Crystal; Symmetry; Functional; Remark; Formation energy [eV/atom]
tetragonal Co4ZnIn3; P4/mmm; r2SCAN; -; 0.2
tetragonal ErZrCo2; P4/mmm; PBEsol; doubtful; -0.2